orthorhombic Pt7I8Br6 (space group No. 64), temperature: 300 | Boltzmann equation in r²SCAN+rVV10 | directionally averaged lattice contribution to the thermal conductivity at 300 K (DFT, r2SCAN) 0.37 W/(m·K) | minimum over directions of the lattice thermal conductivity κl at 300 K from r2SCAN Boltzmann transport 0.33 W/(m·K) | ratio of maximum to minimum directional lattice thermal conductivity at 300 K from the Boltzmann transport equation with the r2SCAN functional 1.21 | mean relative phonon linewidth at 300 K (BTE, r2SCAN) 2.09 % | r2SCAN BTE coherent share of κ_lat at 300 K 12.22 %
chalcopyrite BeCN2, temperature: 300 | Boltzmann equation in r²SCAN | directionally averaged lattice contribution to the thermal conductivity at 300 K (DFT, r2SCAN) 420.0 W/(m·K) | minimum over directions of the lattice thermal conductivity κl at 300 K from r2SCAN Boltzmann transport 410.78 W/(m·K) | ratio of maximum to minimum directional lattice thermal conductivity at 300 K from the Boltzmann transport equation with the r2SCAN functional 1.07 | mean relative phonon linewidth at 300 K (BTE, r2SCAN) 0.08 % | r2SCAN BTE coherent share of κ_lat at 300 K 0.24 %
orthorhombic Zn2AsN3 (space group No. 36), temperature: 300 | Boltzmann equation in r²SCAN | directionally averaged lattice contribution to the thermal conductivity at 300 K (DFT, r2SCAN) 38.0 W/(m·K) | minimum over directions of the lattice thermal conductivity κl at 300 K from r2SCAN Boltzmann transport 36.77 W/(m·K) | ratio of maximum to minimum directional lattice thermal conductivity at 300 K from the Boltzmann transport equation with the r2SCAN functional 1.09 | mean relative phonon linewidth at 300 K (BTE, r2SCAN) 1.02 % | r2SCAN BTE coherent share of κ_lat at 300 K 0.56 %
tetragonal Li2B4O7 (space group No. 110), temperature: 300 | Boltzmann equation in r²SCAN | directionally averaged lattice contribution to the thermal conductivity at 300 K (DFT, r2SCAN) 2.87 W/(m·K) | minimum over directions of the lattice thermal conductivity κl at 300 K from r2SCAN Boltzmann transport 2.24 W/(m·K) | ratio of maximum to minimum directional lattice thermal conductivity at 300 K from the Boltzmann transport equation with the r2SCAN functional 1.42 | mean relative phonon linewidth at 300 K (BTE, r2SCAN) 3.70 % | r2SCAN BTE coherent share of κ_lat at 300 K 26.00 %